- Cu15Al16S32 (P-4), no spin: DFT-r2SCAN average volume per atom 19 Å³/atom
- PaAg3O4 (C2/m): DFT-r2SCAN density 8.59 g/cm3, energy above the lowest-energy combination of other phases 114 meV/atom, E_coh per atom 4.95 eV per atom